Computed values

* MoSTe, sheet: PBE (remark: doubtful) effective mass of electrons 0.71 m_e
* Sr2HfZrO6 (C2/m): optB88-vdW effective mass of electrons 0.63 m_e